[LDA] AgSbGa2S5 in P3m1, isolated sheet, N = 2 layers (remark: doubtful): work function = 4.35 eV
[PBEsol] PrCd2, thin film exposing the (10-10) face, approximately 9 Å thick, with Pb on the outermost Cd sites: net magnetic moment μ = 0.85 Bohr magnetons per atom